First-principles data

La₂Cu₃CdSn₄ in P4̄m2 / PBEsol (remark: doubtful) / density of states within about 0.4 eV of the Fermi energy: 0.306 states/eV per atom
CsNaTlSb in R3m / HSE06 (remark: doubtful) / electron effective mass m*: 0.29 mₑ
Ni6InPdSn3Sb in Pmm2 / r2SCAN / formation enthalpy: -0.17 eV atom⁻¹
Ag₇In₆(101̄1) slab in R3̄m, 14.4 Å thick film / BEEF-vdW / work function Φ: 4.32 eV
Sr₂Ir₃CuGa₄ in P4̄m2, neutral strontium vacancy defect, 30 atoms per supercell / PBEsol / density of states within about 0.4 eV of the Fermi energy: 0.445 states/eV per atom
Ag₂PdSn(112̄0) slab in P6̄m2, 7.5 Å thick film / r2SCAN+SOC (remark: doubtful) / density of states within about 0.2 eV of the Fermi energy: 0.449 states/eV per atom
SrNiGe₂ in P2/m, neutral nickel-on-germanium antisite defect (site 2 of 3), supercell size: 32 atoms, reference: pure elements / AM05 (remark: doubtful: it includes the strain energy of another functional's geometry) / E_f: 1.14 eV
Ti₄SiC₂As(112̄0) slab in P6̄m2, 6.2 Å thick film / r2SCAN / density of states within about 0.2 eV of the Fermi energy: 0.533 states/eV per atom
ZrSnS₄ in P2₁/m, 2D sheet, 1L / HISS / calculated Eg: 2.55 eV
ScSeCl, neutral scandium vacancy defect in a sheet, 36 atoms per supercell / HSE06 (remark: doubtful) / conduction band minimum below the vacuum level: 6.28 eV
Mo₂S₃Te in Pmm2, neutral molybdenum vacancy defect (site 4 of 4), 24 atoms per supercell / rVV10 (remark: doubtful: the moment doesn't fit the electron count, so bands are partly filled on this k-mesh) / total magnetic moment per cell: 2.247 Bohr magnetons / maximum local spin moment: 0.270 Bohr magnetons
Hf₂TlC MAX phase, tin atom occupying a thallium lattice site, on 1 of 8 sublattice sites / r2SCAN / density of states within about 0.4 eV of the Fermi energy: 0.233 states/eV per atom
Hf₃Ni₄Ge₂Si₂ in Immm / r2SCAN / bulk modulus B: 180 GPa
MgIrRhAl in F4̄3m / PBEsol (remark: without LO-TO splitting) / top zone-centre optical mode: 358 cm⁻¹
TaPd(110) slab in P4/nmm, 4.6 Å thick film / r2SCAN / surface energy γ: 2.20 J m-2
Fe₂AlB₂ in P4/mbm, cadmium atom occupying an aluminum lattice site, on 1 of 6 sublattice sites / MACE-MPA-0 (machine-learned potential) / ΔE_sub: 3.17 eV
Ir₃Co(100) slab in Imm2, 4.0 Å thick film / HSE12s (remark: doubtful: it includes the strain energy of another functional's geometry) / surface energy γ: 2.89 J m-2
HfZrV₂Se₈ in C2/m, 2D sheet, 1L / HSE06+D3(BJ) (remark: doubtful: this k-mesh is coarse for a metal) / work function Φ: 6.06 eV
Y₂InAlN₄ in Pm, silicon atom occupying an aluminum lattice site, on 1 of 4 sublattice sites / HSE06 / calculated widest band gap in the vicinity of the Fermi level: 1.532 eV / calculated energy separation between the highest filled and lowest empty states: 0.000 eV
La8PtAu2 in C2/m, (110) surface, 5.0 Å film / HSE06 / work function Φ: 2.65 eV
YCoF₅ in C2/c, neutral cobalt-on-yttrium antisite defect, 28 atoms per supercell / r2SCAN / mean outward displacement of first-shell atoms from the defect site: -0.019 Å / maximum host-atom displacement: 0.180 Å
α-MoB₂, chromium atom occupying a molybdenum lattice site, on 1 of 8 sublattice sites / PBEsol (remark: doubtful) / total magnetic moment per cell: 1.393 Bohr magnetons
Ba₂PtNi in R3m, neutral hydrogen interstitial, supercell size: 28 atoms, reference: pure elements / r2SCAN / E_f: -0.54 eV
LaPtAuAl₂(100) slab in P4/nmm, 6.6 Å thick film / r2SCAN / surface energy γ: 1.28 J m-2